Calculated properties

Q: What does RPBE on rescaled r2SCAN geometries give for sulfur trapped by the gold vacancy in AuAl₂ (Fm-3m) (S next to 8 Al, including the vacancy's formation, S taken from H2S with release of H2, removed Au referred to the pure element) (remark: not checked against measurements)?
A: The E_sol (no ZPE) is 2.02 eV and the solution energy with zero-point vibrational energy (ZPVE) evaluated at the r2SCAN level is 1.90 eV.

Q: What does r2SCAN-D4//rev-vdW-DF2 give for solid Al2(C4H11OSi)2(CH2SiMe3)4 (C4H11OSi has SMILES C[Si](C)(C)C[O-], CH2SiMe3 has SMILES C[Si](C)(C)[CH2-]) (molecular crystal, space group P-1, 2 formula units per primitive cell, hypothetical packing copied from the Ga analogue) (remark: the same calculation in rev-vdW-DF2 missed its lab check on differences between like compounds; melting and decomposition are ignored; this method overstates metal-organics' vapor pressures, on average over tenfold)?
A: The log10 of the vapor pressure in Pa at 25 °C is -4.1, the log10 of the vapor pressure in Pa at 150 °C is 3.2, the log10 of the vapor pressure in Pa at 200 °C is 4.9, the log10 of the vapor pressure in Pa at 250 °C is 6.4 and the T_subl at p_sat = 1 Torr is 399 K.